First-principles data

compound	symmetry	method	volume per atom [Å³ per atom]
ZrW2TiC4	C2/m	SevenNet-0 (machine-learned potential)	11.0
SnAsS3	C2/m	vdW-DF-cx	23.8